Calculated properties

O2 Sc2 Se1 (P-3m1) by HSE06 hybrid DFT => computed band gap 2.11 eV